First-principles data

compound & space group & system & functional & result \\
\hline
SnC (tin carbide) & P6$_3$mc & - & DFT-PBEsol & volume per atom 15.9 Å3/atom \\
BaSrTi$_2$O$_6$ (barium strontium titanium oxide) & Fm$\bar{3}$m & uniaxially strained by -2% along [001] & rigid-ion Morse (force field) & volume per atom 12.4 Å3/atom \\
Ba$_2$SrTi$_3$O$_9$ (barium strontium titanium oxide) & P3m1 & uniaxially strained by +2% along [1$\bar{1}$00] & DFT-PBEsol & calculated min. direct gap 2.352 eV \\
ordered In$_{0.25}$Ga$_{0.25}$Al$_{0.5}$Sb & Pm, no. 6 & -1.5% uniaxial strain parallel to [001] & DFT-PBE & calculated electronic band gap 0.27 eV \\